Relaxed structures from a DFT study of the gas-phase addition RuO4 + H2O → RuO3(OH)2

They can include metastable forms and fragments. Learned potentials proposed many of the starting structures.

A free molecule (2 H, 5 O and 1 Ru atoms, singlet), relaxed in ωB97X-D3(BJ):
8
pbc="F F F"
Ru -0.062 0.162 -0.308
O -0.585 -1.637 -0.609
H -1.198 -1.923 0.085
O 1.267 1.229 0.527
H 0.986 1.461 1.425
O -1.044 1.134 -1.156
O -0.68 -0.085 1.323
O 1.315 -0.34 -1.286

A free molecule (2 H, 5 O and 1 Ru atoms, triplet), relaxed in ωB97X-D3(BJ):
8
pbc="F F F"
Ru -0.045 0.163 -0.338
O -0.631 -1.624 -0.615
H -1.256 -1.886 0.078
O 1.236 1.268 0.53
H 0.931 1.502 1.42
O -1.032 1.131 -1.173
O -0.567 -0.18 1.376
O 1.363 -0.374 -1.277
